We ran DFT-r2SCAN on La5Ag2Al [I4/mcm] and found that its N(E_F) is 1.04 per eV per atom.
When Mg4RhBi [C2/c] is calculated with DFT-r2SCAN, the N(E_F) is 0.30 per eV per atom.
We ran DFT-r2SCAN on Cu8ZnIn2 [Immm] and found that its N(E_F) is 0.28 per eV per atom.
We ran DFT-r2SCAN on MgAg6Al5 [Cmmm] and found that its N(E_F) is 0.28 per eV per atom.